With HSE06 hybrid DFT, we obtain for BaCu₂SnS₄ (barium copper tin sulfide) (I222, No. 23) (at 4 GPa) a longest center-to-vertex distance in the Ba coordination polyhedron of 3.197 Å and a change in cell volume of -10.05 %.
Calculations on ZnAu₂Ba₂ (C2/m, No. 12) ((001) biaxial strain, ε = +0.8%) with r2SCAN meta-GGA yield a longest center-to-vertex distance in the Ba coordination polyhedron of 3.581 Å and an ε⊥ (normal to the (001) plane) of -0.993 %.